Computed values

crystal	space group	theory	remark	structural energy difference relative to the I41/acd form [meV/atom]
NaC	Immm	LAK	doubtful: it includes the strain energy of another functional's geometry	0.450